Simulation summary

r²SCAN+rVV10 predicts that Cl2CsO3SeY (space group No. 14) has a hole effective mass at 6° from the a* axis of 8.5 m₀, an effective mass of holes at 6° to the c-axis of 14 m₀ and a b-axis hole effective mass of 14 m₀.
r²SCAN+rVV10 gives AuRbS2SeU (space group No. 63) a hole effective mass along a of 1.3 m₀ and a m_h* along c of 24 m₀.
r²SCAN+U gives kieserite-type CoSeO4·H2O an effective mass of holes at 7° to the c-axis of 9.8 m₀, a b-axis hole effective mass of 14 m₀ and a hole effective mass at 7° from the a* axis of 45 m₀.
r²SCAN+U predicts that AlCoO6Te (space group No. 15) has an effective mass of holes at 3° to the c-axis of 2.0 m₀, a b-axis hole effective mass of 5.6 m₀ and a hole effective mass at 3° from the a* axis of 7.7 m₀.
r²SCAN+rVV10 gives C17H14O4 (space group No. 2) a m_h* (9° from b*) of 14 m₀.
r²SCAN+U gives BaMn2O9P2 (space group No. 5) a hole effective mass along a of 3.7 m₀ and a b-axis hole effective mass of 14 m₀.
r²SCAN+U gives Mn2HfGe4O12 (space group P4/nbm) a basal-plane hole effective mass of 16 m₀ and a m_h* along c of 12 m₀.
r²SCAN+rVV10 gives As2Sr2Zn (space group No. 36) a hole effective mass along a of 0.19 m₀, a b-axis hole effective mass of 0.87 m₀ and a m_h* along c of 1.2 m₀.
r²SCAN+rVV10 predicts that C34H32CoN6O6 (space group No. 2) has a m_h* at 6° from [011] of 22 m₀.
r²SCAN+U predicts that Br5Cs2SeU (space group No. 107) has a basal-plane hole effective mass of 3.9 m₀ and a m_h* along c of 2.0 m₀.
r²SCAN+rVV10 gives KCaRhCl6 (space group P-31c) a basal-plane hole effective mass of 8.8 m₀ and a m_h* along c of 5.4 m₀.
r²SCAN+rVV10 predicts that I4KNbO (space group No. 5) has a b-axis hole effective mass of 0.41 m₀, an effective mass of holes at 17° to the ab-plane normal of 3.7 m₀ and an effective mass of holes at 17° to the a-axis of 6.2 m₀.
r2SCAN meta-GGA gives PS5TlV (space group No. 12) a b-axis hole effective mass of 0.93 m₀, an effective mass of holes at 19° to the ab-plane normal of 5.5 m₀ and an effective mass of holes at 19° to the a-axis of 16 m₀.
r²SCAN+rVV10 predicts that C7H14ClN10O6Pr (space group No. 2) has a m_h* at 3° from [1−10] of 9.8 m₀ and an effective mass of holes at 5° to the c-axis of 38 m₀.
r2SCAN meta-GGA predicts that CsK2SbF6 (space group R3) has a basal-plane hole effective mass of 24 m₀ and a m_h* along c of 12 m₀.
r²SCAN+U gives CoO4P (space group No. 4) a b-axis hole effective mass of 3.8 m₀, a m_h* at 2° from [101] of 7.9 m₀ and a m_h* at 2° from [10−1] of 42 m₀.